DFT results

## lone rhodium adatom at an A step on Rh(111) whose edge has tantalum in every second site
transition-state theory on PBEsol results
remark: the same calculation in r2SCAN+rVV10 missed its lab check on barriers; the added element's arrangement is assumed; the prefactor is assumed, and may be tenfold off
k<sub>ex</sub>,down per path (T = 25 °C): 29000 s⁻¹
k<sub>ex</sub>,down per path (T = 100 °C): 1.1e+06 s⁻¹
k<sub>ex</sub>,down per path (T = 250 °C): 7.1e+07 s⁻¹
k<sub>ex</sub>,down per path (T = 400 °C): 7.1e+08 s⁻¹